DFT results

crystal  space group  theory  bulk elastic modulus [GPa]
MnRu₃Ga₂  P3̄m1, trigonal  SevenNet-0 (machine-learned potential)  194